Task: estimate the DD-PBE0 on HSE06 geometries result for an interstitial Cu atom complexed with C on the Si site in quartz (silica) (No. 154) (charge +2, spin 1/2, about C1 symmetry, nucleus: Cu with 3 O at 1.80 to 2.14 Å and 1 Si at 2.61 Å, part of the defect and with the most spin) (remark: not checked against measurements).
Answer: quadrupole coupling eQVzz/h of ⁶³Cu 65.9 MHz